Computed values

formula  system  theory  remark  activation barrier from the adsorbed reactant [eV]
SiH2I2(ads) → SiH2I(ads) + I(ads) on Si-terminated NbSi2(10-12), CH3-precovered at 7.8 nm⁻²  1.53 nm² cell  RPBE//rev-vdW-DF2  the surface itself rearranges; an adsorbed state may be short-lived; it may split as it lands; the saddle has no imaginary mode on a rigid slab; the layer rearranges into a higher form than its reference, and a lower one may exist; may include a further rebuilding of the surface; an earlier saddle may be higher; the reactant is unbound in this method, so this means little  2.14